rev-vdW-DF2//r²SCAN+rVV10 predicts that the reaction O-Fe(iPr-amd)* + H2O + H2O → O-Fe(OH)* + HiPr-amd + H2O (co-reactant's ligand exchange; following O-H* + Fe(iPr-amd)2 → O-Fe(iPr-amd)* + HiPr-amd; the grafted Fe is bonded to one O and one OH of the surface; iPr-amd = N,N'-diisopropylacetamidinato) on alpha-cristobalite SiO2 (101) surface, single silanol coverage 4.9 /nm² (surface cell area 1.63 nm²) (remark: r2SCAN+rVV10 missed its lab check on barriers) has an activation energy from the adsorbed state of 0.22 eV, an apparent activation energy (TS relative to the separated reactants) of -1.02 eV, a reverse activation barrier measured from the adsorbed final state of 0.32 eV and an overall kinetic barrier for reaction and desorption (largest cumulative climb between any state and a later one) of 1.91 eV. rev-vdW-DF2//r²SCAN+rVV10 gives the reaction F* + H* → HF(g) (recombinative desorption) at facing atoms of two dimer rows (Si-F and Si-H) on otherwise passivated Si(001)-(2×1):H surface (2.36 nm² surface cell) (remark: r2SCAN+rVV10 missed its lab check on barriers) an E_a of 2.97 eV, an E(TS) − E(adsorbed products) of 0.00 eV and an overall kinetic barrier (largest E_later − E_earlier over all pairs of states, counting desorption) of 3.28 eV.